First-principles data

2H-niobium diselenide, S-for-Se substitution, sublattice concentration 1/16 / revTPSS (remark: doubtful: it includes the strain energy of another functional's geometry) / energy of substitution -0.25 eV
Ba5AgZn4 (P4/mmm, No. 123), (101) surface plane, 11.8 Å slab / r2SCAN / mean nearest-neighbour distance 3.288 Å / vertical distance between the film's topmost and bottommost nuclei 11.00 Å / shortest nearest-neighbor distance 2.601 Å
KCd2Zn2As3 (R-3m, No. 166), (11-20) surface plane, 6.3 Å slab / PBEsol / E_vac − E_VBM 4.38 eV
CaNi3Cu2 (P6/mmm, No. 191), Fe-for-Ni substitution, sublattice concentration 1/18 / r2SCAN / lattice parameter along the a axis 4.926 Å / lattice constant c 3.962 Å / average distance from the dopant site to its 8 nearest neighbors 2.444 Å / atomic volume change ΔΩ/Ω_0 0.839 %